the reaction MoO2Br2* → MoOBr2* + O* on Mo(321) precovered with 7.2 CO per nm², 1.11 nm² cell; RPBE//rev-vdW-DF2 (remark: the layer rearranges into a higher form than its reference, and a lower one may exist; it may split as it lands); ETS − EIS, with the adsorbed reactant as initial state: 0.66 eV
monoclinic HfO2, niobium-silicon pair (Nb_Hf–Si_Hf), charge -1, spin 1, about C1 symmetry, nucleus: Hf with 7 O at 2.04 to 2.26 Å, 3.57 Å from the atom with the most spin; PBEsol on HSE06 geometries; N↑ − N↓ in the atom's Voronoi cell: 0.008 electrons
zinc-blende GaAs (F-43m), Si on Ga's site next to a vacancy of As, in its lowest form at each charge; hybrid DFT (HSE06); change in defect formation energy at -1.5% volumetric strain under hydrostatic deformation, charge state 0: -125 meV; change in defect formation energy at +1.5% volumetric strain under hydrostatic deformation, charge state 0: 107 meV; formation energy shift for q = 0 under -2% in-plane biaxial strain on (001), energetically preferred orientation: -449 meV; formation energy shift for q = 0 under +2% in-plane biaxial strain on (001), energetically preferred orientation: 50 meV; change in defect formation energy at -1% strain under uniaxial stress along [110] for charge state 0, most favorable orientation: -170 meV; change in defect formation energy at +1% strain under uniaxial stress along [110] for charge state 0, most favorable orientation: -10 meV
ZrC (Fm-3m, cubic), dissolved Ir, chemical-potential range limited by precipitation of the pure elements or by vacancies forming spontaneously, without other compounds as competing phases; optB86b-vdW on r2SCAN geometries (remark: not checked against measurements); equilibrium interstitial diffusion activation energy Q in the Zr-rich limit, measured from its lowest-energy site: 4.97 eV; equilibrium interstitial diffusion activation energy Q in the C-rich limit, measured from its lowest-energy site: 6.16 eV
diamond(100)-(2×1):H (one H on each dimer atom) with 1.0 HF/nm² adsorbed, removal of one surface atom as CH2(g), 1.01 nm² slab cell; r2SCAN+rVV10 (remark: not checked against measurements; a rebuilt layer, which a real surface needn't reach; an upper bound); energy required for removal at the least strongly held site found, any ligands being taken from the surface: 5.91 eV
monoclinic ZrO2 (P21/c, monoclinic), chlorine-germanium pair (Cl_O–Ge_Zr), net charge -1, at the O lattice position having 3 Zr atoms 2.05 to 2.16 Å away; DFT (r2SCAN) (remark: such values missed their lab check); initial-state O 1s BE shift vs. pristine bulk (one atom at 2.3 Å from the defect center, lower-valued of 2 distinct environments there): -0.41 eV; O 1s BE shift vs. defect-free bulk in the initial-state approximation (single atom 2.3 Å from the defect centre, higher-valued of 2 environments at this distance): 0.05 eV; O 1s initial-state CLS (binding-energy scale, perfect-crystal reference) of one atom at a distance of 2.5 Å from the defect centre: -0.63 eV; O 1s initial-state CLS (binding-energy scale, perfect-crystal reference) of one atom at a distance of 2.6 Å from the defect centre: -0.72 eV; O 1s initial-state CLS (binding-energy scale, perfect-crystal reference) of one atom at a distance of 3.0 Å from the defect centre: -0.31 eV; O 1s initial-state CLS (binding-energy scale, perfect-crystal reference) of one atom at a distance of 3.2 Å from the defect centre: 0.05 eV
ZnInGaO4 (R3m, rhombohedral), bromine-for-oxygen substitution, BTE-RTA, 300 K, ordered crystal model, O site in a 1 Ga/3 Zn coordination shell, defect charge q = +1, N_def = 1×10^20 cm^-3, phonon-electron scattering omitted; r2SCAN + T-matrix and Boltzmann transport (remark: this method missed its lab check on dopants that give free carriers; the defect's scattering is probably a little low; the real, disordered material conducts heat much less well); frequency at which the cumulative κL reaches 50% of its total: 1.3 THz; phonon mean free path at 50% cumulative thermal conductivity: 220 nm
non-crystalline In–Ga–Zn oxide with [In]:[Ga]:[Zn] = 2:1:3, O atom (bonded to 2 In and 2 Zn; 3.86 Å from the defect) at interstitial H (charge -1; as a hydroxyl; nearest metals Zn at 2.4 Å, Ga at 2.4 Å, Zn at 2.4 Å, Zn at 2.7 Å and Ga at 3.1 Å); LAK on r2SCAN geometries (remark: such values missed their lab check; a learned potential made the glass; it may ionize in a larger cell; metals trap two of the electrons, and in HSE06 such forms are almost never as stable as charge +1); oxygen-17 quadrupolar coupling C_Q: 2.43 MHz